Calculated properties

Q: What does DFT-r2SCAN give for the Mg interstitial in Sr<sub>6</sub>Cu<sub>3</sub>N<sub>5</sub> (space group P4<sub>2</sub>mc) (remark: with one Cu atom pushed out of its site)?
A: The voltage on addition of one Mg atom is -0.98 V and the ΔV<sub>rel</sub>(Mg_i) is 45.5 Å3.

Task: estimate the DFT-r2SCAN result for the Mg interstitial in ScZrN (space group P-6m2).
Answer: voltage on addition of one Mg atom -0.30 V, ΔV<sub>rel</sub>(Mg_i) 15.7 Å3 and change in total magnetic moment of the cell on adding one Mg atom 0.01 Bohr magnetons

Q: What does r2SCAN+U give for the Mg interstitial in Ba<sub>2</sub>Fe<sub>6</sub>O<sub>11</sub> (space group Pnnm) (remark: with one Fe atom pushed out of its site)?
A: The voltage on addition of one Mg atom is 0.82 V and the ΔV<sub>rel</sub>(Mg_i) is 12.9 Å3.

Q: What does DFT-r2SCAN give for the Mg interstitial in MnCuAs (space group Pnma) (remark: may include the filling of a band)?
A: The voltage on addition of one Mg atom is -0.92 V.

Task: estimate the DFT-r2SCAN result for interstitial Mg in Mg2Pt6B (space group P4/mmm) (remark: with one Pt atom pushed out of its site).
Answer: voltage on addition of one Mg atom -0.52 V and ΔV<sub>rel</sub>(Mg_i) 22.8 Å3

Q: What does DFT-r2SCAN give for the Mg interstitial in Gd<sub>3</sub>Al<sub>5</sub>O<sub>12</sub> (space group Ia-3d)?
A: The voltage on addition of one Mg atom is -2.51 V, the ΔV<sub>rel</sub>(Mg_i) is 15.9 Å3 and the change in total magnetic moment of the cell on adding one Mg atom is 2 Bohr magnetons.

Task: estimate the DFT-r2SCAN result for interstitial Mg in ZnMoN2 (space group P63mc).
Answer: voltage on addition of one Mg atom -1.72 V, ΔV<sub>rel</sub>(Mg_i) 12.2 Å3 and change in total magnetic moment of the cell on adding one Mg atom 0.00 Bohr magnetons

Q: What does r2SCAN+U give for the Mg interstitial in low-temperature orthorhombic La<sub>2</sub>NiO<sub>4</sub>?
A: The voltage on addition of one Mg atom is -0.16 V, the ΔV<sub>rel</sub>(Mg_i) is 17.4 Å3 and the change in total magnetic moment of the cell on adding one Mg atom is 2 Bohr magnetons.